When a (103) slab of MgGa2PbAs4 (space group I-42m, No. 121) is calculated with r²SCAN+rVV10, the γ_surf is 0.72 J m⁻². We ran r2SCAN on a (211) slab of YZrFe4 (space group F-43m, No. 216) and found that its γ_surf is 2.00 J m⁻². When the (211) surface of TiMo7 (space group Im-3m) is calculated with r2SCAN, the γ_surf is 3.10 J m⁻². When the (011) surface of BaAs8 (space group P-1) is calculated with r2SCAN, the γ_surf is 0.48 J m⁻². When a (0001) slab of CsSn6Te8 (space group P-3, No. 147) is calculated with r²SCAN+rVV10, the γ_surf is 0.32 J m⁻². We ran r²SCAN+rVV10 on a (001) slab of Zn2TiO4 (space group P4322, No. 95) (remark: may be polar) and found that its γ_surf is 1.84 J m⁻². When the (110) surface of Hf4Os5Al (space group P4/mmm) is calculated with r2SCAN, the γ_surf is 2.76 J m⁻². When the (105) surface of UCo2Ge2 (space group I4/mmm) is calculated with r2SCAN, the γ_surf is 1.49 J m⁻².